Calculated properties

When the Pt_Si defect 5.0 Å beneath the Si/Ti-terminated (210) surface of TiSi (axes b < c < a) is calculated with rev-vdW-DF2, the height of Pt above the clean surface's top atoms is -4.89 Å, the displacement of Pt from the lattice site is 0.09 Å, the distance from Pt to the nearest Si is 2.40 Å, the distance from Pt to the nearest Ti is 2.60 Å, the Bader charge of Pt is -2.02 e and the largest displacement of a host atom is 0.11 Å.